{"formula": "CaH4Pt", "sg": "Immm", "case": "(001)-oriented surface, film 10.2 angstroms in thickness", "xc": "HSE06 hybrid DFT", "slab thickness between the outermost nuclei [Å]": 9.342, "shortest nearest-neighbor distance [Å]": 1.633}
{"formula": "Cd4S4TeZn", "sg": "I-4m2", "case": "(100)-oriented surface, film 6.2 angstroms in thickness", "xc": "HSE06 hybrid DFT", "remark": "doubtful: the cells may differ in a second way, such as a distortion that only some of them made, so their differences needn't come from the stated change", "slab thickness between the outermost nuclei [Å]": 5.022}